rhombohedral Li2ScHfN3 [No. 160], neutral V_{N} / DFT (r2SCAN) / change in net magnetic moment per vacancy: 0.00 μ_B
orthorhombic K2Mn(SO4)F3 [No. 60], neutral V_{O} / r2SCAN+U / change in net magnetic moment per vacancy: 0.00 μ_B
monoclinic BaBiO3 [No. 12], neutral V_{Bi} / DFT (r2SCAN) / change in net magnetic moment per vacancy: 0.00 μ_B
MgNiPt2 [P4/mmm], neutral Mg vacancy / DFT (r2SCAN) / change in net magnetic moment per vacancy: 0.35 μ_B
TiNiPd2 [Cmcm], neutral Ni vacancy / DFT (r2SCAN) / change in net magnetic moment per vacancy: 0.00 μ_B
NiThN2 [P4/mmm], neutral N vacancy / DFT (r2SCAN) / change in net magnetic moment per vacancy: 0.00 μ_B
Y5Au2Bi [I4/mcm], neutral Bi vacancy / r2SCAN+rVV10 / change in net magnetic moment per vacancy: 0.00 μ_B
tetragonal UZrC2 [No. 141], neutral V_{C} / DFT (r2SCAN) / change in net magnetic moment per vacancy: 0.78 μ_B